Calculated properties

monoclinic zirconium oxide in P2_1/c, (N_O + H_i) complex, charge +1, spin 1/2, on the O site with 3 Zr at a mean 2.09 Å, about C1 symmetry, nucleus: Zr with 6 O at 2.05 to 2.23 Å and 1 N at 2.37 Å, 2.37 Å from the atom with the most spin / PBEsol on HSE06 geometries (remark: this charge is never the stable one) / quadrupolar coupling constant of ⁹¹Zr: -35.6 MHz / ∫(ρ↑ − ρ↓) dV over the atom's Voronoi cell: 0.008 electrons
HfZrO4 in Pc, vacancy of Hf, polar orthorhombic phase, Hf and Zr in alternate (001) planes, charge -1, spin 1/2, about C1 symmetry, nucleus: Zr with 7 O at 1.98 to 2.29 Å, 4.63 Å from the atom with the most spin / DD-PBE0 on HSE06 geometries (remark: the state is in doubt) / quadrupolar coupling constant of ⁹¹Zr: 27.3 MHz / ∫(ρ↑ − ρ↓) dV over the atom's Voronoi cell: 0.000 electrons